Calculated properties

1. CASN (CaAlSiN3) (space group P2_1): HSE06 net magnetization 0.00 μB/atom
2. Be15Ni8Hf6 (space group Fm-3m): r²SCAN average volume per atom 11.2 Å3/atom
3. InGd(1 1 0) (space group P4/mmm): RPBE DFT-RPBE adsorption energy E_ads of H -0.31 eV, ΔE_ads(OH) at the RPBE level -1.35 eV, RPBE adsorption energy difference ΔE_H − ΔE_OH 1.04 eV
4. Ni2Zr2As3 (space group C2/m): r²SCAN average volume per atom 16.7 Å3/atom
5. Ga2Sc6O (space group Fm-3m): r²SCAN bulk modulus B0 86 GPa
6. AgMo7Se16 (space group Cm): r2SCAN+rVV10 maximum on-site magnetic moment 0.35 μB, saturation magnetization 0.00 T, E(lowest non-FM order) − E(FM) -5 meV per magnetic atom
7. Zn2MgN2 (space group P-3m1): r²SCAN average volume per atom 10.9 Å3/atom
8. ScBi3Se6 (space group P2_1/m): r2SCAN+rVV10 D_calc 6.95 g cm⁻³, energy above the convex hull of competing phases 85 meV/atom, cohesive energy 3.54 eV atom⁻¹
9. SnZnCu2Te2Se2 (space group C2), neutral vacancy on the Zn sublattice (V_{Zn}), Zn-rich: r²SCAN defect formation energy 1.56 eV
10. Cs3OBr (space group P6_3/mmc): r2SCAN+rVV10 net magnetization 0.00 μB/atom
11. OsTh2Ge (space group P2_1/m): r2SCAN+rVV10 average volume per atom 24.6 Å3/atom
12. RuSn7O16 (space group C2): r2SCANh D_calc 7.09 g cm⁻³, energy above the convex hull of competing phases 42 meV/atom
13. V8Y7SbO32 (space group I-4): r2SCANh formation energy -3.12 eV atom⁻¹
14. Ta9Co2S6 (space group P-62m): r2SCAN+rVV10 net magnetization 0.00 μB/atom
15. Ga5Cu3Lu2(1 0 3) (space group P-4m2): the study of adsorption in HSE06+D4 (starting from r2SCAN's structures) (remark: on one of two sides that nearly tie) ΔE_ads of S (HSE06-D4) -2.44 eV
16. Ruddlesden–Popper Sr3Ti2O7 (space group I4/mmm), Y on Ti's site: the study of a defect in DD-RSH-CAM (with r2SCAN's lattice and size correction) depth of the defect donor level below the conduction band edge (DD-RSH-CAM functional) 3.52 eV, EA − E_VBM of the defect (DD-RSH-CAM) 1.38 eV, depth of the deepest CTL from the closest band edge (DD-RSH-CAM functional) 1.38 eV
17. GdMoO4F (space group P21/c), (10-2) surface: r²SCAN surface energy γ 0.44 J m⁻²
18. YBa7O8 (space group Fm-3m): r2SCAN+rVV10 net magnetization 0.00 μB/atom
19. Ag2Sr5O8 (space group I4/mmm): r²SCAN calculated energy band gap 1.16 eV
20. Ti6N(2-1-13) (space group R-3): r²SCAN WF 3.96 eV
21. Ta4NbOs3 (space group Pmmm): r²SCAN D_calc 17.65 g cm⁻³, energy above the convex hull of competing phases 47 meV/atom, cohesive energy 8.19 eV atom⁻¹, D(EF) 0.42 per eV per atom
22. IrY3O6 (space group R-3), O self-interstitial (O_{i}): the study of a defect (r2SCAN, against HSE06's band edges) defect formation enthalpy at mid-gap EF under the growth conditions most favourable to the defect -0.25 eV, midgap interstitial formation energy E_form relative to the elemental phase -1.74 eV
23. Y6CN2 (space group C2/m): r2SCAN+rVV10 formation energy -1.01 eV atom⁻¹
24. WTa3Ti2 (space group P-1): r²SCAN formation energy -0.01 eV atom⁻¹
25. TaNb2O6 (space group P21/c): r²SCAN formation energy -2.81 eV atom⁻¹
26. YNi2Ge2 (space group I4/mmm): r²SCAN elastic shear modulus 55 GPa, Young modulus 145 GPa
27. PtNbGe (space group Pnma), neutral vacancy on the Nb sublattice (V_{Nb}), Nb-rich: r²SCAN defect formation energy 0.96 eV
28. Y3Cu2 (space group Cmmm), (101) surface: r²SCAN WF 3.33 eV
29. Al4CoLu2Si2 (space group I4/mmm): r²SCAN calculated energy band gap 0.00 eV
30. Bi4GeTe7 (space group P-3m1), (0001) surface: HSE06, as a correction to r2SCAN+rVV10 IP_HSE06 4.88 eV, HSE06 electron affinity of the most stable surface 4.15 eV
31. IrSnO4 (space group P2_1/c): r²SCAN bulk modulus B0 239 GPa
32. InLaS3(1 0 0) (space group Pnma): r²SCAN surface energy γ 0.48 J m⁻²